DFT results

amorphous InGaZnO4, Ga atom (neighbours O at 1.79, 1.83, 1.83 and 1.89 Å; nearest metal Ga at 3.08 Å; 3.79 Å from the defect) at interstitial H (charge +1; as a hydroxyl; nearest metals Ga at 2.4 Å, Zn at 2.5 Å, In at 2.7 Å, Ga at 2.8 Å and In at 3.1 Å) by r2SCAN ΔSCF (remark: not checked against measurements; a learned potential made the glass; without the cell's charged background, about 0.2 eV higher per unit of positive charge) => Ga 2p BE shift vs. mean Ga BE of the defect-free film 0.25 eV